Simulation summary

formula & symmetry & method & result \\
\hline
SnZn$_5$Ag$_4$ & Immm, orthorhombic & r2SCAN & tin 5p occupation number per atom 3.4; occupied Sn 5p band center relative to the Fermi level -2.79 eV \\
Sn$_2$Pd$_5$Y & Immm, orthorhombic & r2SCAN & yttrium 4d occupation number per atom 1.9; occupied Y 4d band center relative to the Fermi level -3.06 eV; palladium 4d occupation number per atom 9.3; occupied Pd 4d band center relative to the Fermi level -3.25 eV; tin 5s occupation number per atom 1.4; occupied Sn 5s band center relative to the Fermi level -7.69 eV \\
GaAgCs$_2$F$_6$ & Fm$\bar{3}$m, cubic & r2SCAN & gallium 4p occupation number per atom 0.6; gallium 4p band centre (filled states only, valence band top at zero) -4.80 eV; fluorine 2p occupation number per atom 5.7; fluorine 2p band centre (filled states only, valence band top at zero) -3.00 eV \\
příbramite (copper antimony diselenide) & Pnma, orthorhombic & r2SCAN+rVV10 & copper 3d occupation number per atom 9.7; copper 3d band centre (filled states only, valence band top at zero) -2.08 eV; antimony 5s occupation number per atom 1.9; antimony 5s band centre (filled states only, valence band top at zero) -9.00 eV; antimony 5p occupation number per atom 2.6; selenium 4p occupation number per atom 4.6 \\
Ba2Ag3Sn5 & P-4m2 & r2SCAN & barium 5p occupation number per atom 6.0; occupied Ba 5p band center relative to the Fermi level -14.34 eV; silver 4d occupation number per atom 9.9; occupied Ag 4d band center relative to the Fermi level -4.98 eV; tin 5s occupation number per atom 1.6; occupied Sn 5s band center relative to the Fermi level -7.25 eV \\
Co$_3$Mn & Fm$\bar{3}$m, cubic & r2SCAN & manganese 3d occupation number per atom 5.8; occupied Mn 3d band center relative to the Fermi level -2.40 eV; cobalt 3d occupation number per atom 7.7; occupied Co 3d band center relative to the Fermi level -3.00 eV \\
In$_3$MnBr$_5$ & I4/mcm, tetragonal & r2SCAN+U+rVV10 & manganese 3d occupation number per atom 5.2; manganese 3d band centre (filled states only, valence band top at zero) -4.37 eV; indium 5s occupation number per atom 1.9; indium 5s band centre (filled states only, valence band top at zero) -2.91 eV; indium 5p occupation number per atom 0.9; bromine 4p occupation number per atom 5.4 \\
InPt$_2$Ba$_5$ & Immm, orthorhombic & r2SCAN & indium 5p occupation number per atom 2.9; occupied In 5p band center relative to the Fermi level -0.72 eV \\
Rb2TeBr2Cl4 & I4/m & r2SCAN+rVV10 & rubidium 4p occupation number per atom 6.0; rubidium 4p band centre (filled states only, valence band top at zero) -9.66 eV; tellurium 5s occupation number per atom 2.0; tellurium 5s band centre (filled states only, valence band top at zero) -10.75 eV; tellurium 5p occupation number per atom 2.7; bromine 4p occupation number per atom 5.4 \\
C$_{17}$H$_{11}$NO & P$\bar{1}$, triclinic & r2SCAN+rVV10 & carbon 2p occupation number per atom 2.7; carbon 2p band centre (filled states only, valence band top at zero) -5.19 eV; hydrogen 1s occupation number per atom 0.7; hydrogen 1s band centre (filled states only, valence band top at zero) -6.32 eV; oxygen 2p occupation number per atom 3.9; oxygen 2p band centre (filled states only, valence band top at zero) -6.05 eV \\
Ga2BiAs & R3m & r2SCAN+rVV10 & gallium 4s occupation number per atom 1.1; occupied Ga 4s band center relative to the Fermi level -7.15 eV; gallium 4p occupation number per atom 1.9; bismuth 6s occupation number per atom 1.5; occupied Bi 6s band center relative to the Fermi level -11.36 eV; bismuth 6p occupation number per atom 3.3 \\
BaHgS2 & Pmc21 & r2SCAN+rVV10 & barium 5p occupation number per atom 6.0; barium 5p band centre (filled states only, valence band top at zero) -11.98 eV; mercury 5d occupation number per atom 9.9; mercury 5d band centre (filled states only, valence band top at zero) -6.43 eV; sulfur 3p occupation number per atom 5.2; sulfur 3p band centre (filled states only, valence band top at zero) -1.71 eV \\